DFT results

We ran transition-state theory on ωB97M-V//r²SCAN+rVV10 on the reaction [C6H5N]H* + HfCl4 → [C6H5N]HfCl3* + HCl at a full inhibitor layer of aniline (bound by aniline → C6H6N* + H*; 1.7 per nm²), less one molecule per cell, on HfO2 (amorphous, bare surface) (1.19 nm² supercell, gas pressure 10 Pa) (remark: not checked against measurements; from a constrained structure, not a true saddle; one patch of a glass that a learned potential made; the reference layer relaxed to a lower form; the true top may be higher; with estimated vibrations) and found that its activation energy for reaction out of the adsorbed state from the Arrhenius equation at 250 °C is 2.08 eV, its log10(k/s⁻¹) from the adsorbed state at 250 °C is -6.9 and its log10 of the reactive uptake coefficient at 250 °C is 0.0. We ran transition-state theory on ωB97M-V//r²SCAN+rVV10 on the reaction O-H* + Ir(MeCp)(chd) → O-Ir(MeCp)(chd·H)* (Ir(MeCp)(chd) = (1,3-cyclohexadiene)(methylcyclopentadienyl)iridium) on amorphous SiO2 with a methylated surface, used as a model of SiOCH, having 2.8 Si-CH3 and 1.4 OH per square nanometer (1.45 nm² supercell, gas pressure 10 Pa) (remark: r2SCAN+rVV10 missed its lab check on sticking probabilities; one patch of a glass that a learned potential made; the slab may have a lower form) and found that its activation energy for reaction out of the adsorbed state from the Arrhenius equation at 250 °C is 1.47 eV, its log10(k/s⁻¹) from the adsorbed state at 250 °C is -2.8, its log10 of the reverse rate constant in s⁻¹ at 250 °C is 2.1 and its log10 of forward reaction events per site per second at 250 °C, disregarding the reverse reaction is -9.2.